DFT results

crystal & symmetry & system & method & remark & isotropic hyperfine parameter a for ²⁷Al [MHz] & ²⁷Al anisotropic hyperfine constant b (A∥ = a + 2b) [MHz] \\
\hline
wurtzite AlN & P63mc & Ta on Al's site, charge -1, spin 3/2, about Cs symmetry, nucleus: Al with 4 N at 1.85 to 1.92 Å, 2.93 Å from the atom with the most spin, mean of 2 alike & PBEsol on HSE06 geometries & sensitive to the k-mesh; the isotropic part lacks core polarization & 9.67 & -0.32 \\